wurtzite BeSe, temperature: 300 by r²SCAN+rVV10 => lattice thermal conductivity in its best direction at 300 K by the Boltzmann equation in r2SCAN 86.03 W/(m K), mean lattice thermal conductivity with one isotope of each element at 300 K by the Boltzmann equation in r2SCAN 199.77 W/(m K), share of the heat-carrying phonons' scattering that is by four-phonon collisions at 300 K by the Boltzmann equation in r2SCAN 7.6 %, free path beyond which half of the heat is carried at 300 K by the Boltzmann equation in r2SCAN 119.1 nm, lattice thermal conductivity along a at 300 K by the Boltzmann equation in r2SCAN 86.03 W/(m K), lattice thermal conductivity along b at 300 K by the Boltzmann equation in r2SCAN 86.03 W/(m K)
rhombohedral AlRhO3 (R-3) by DFT-r2SCAN => bulk modulus 248 GPa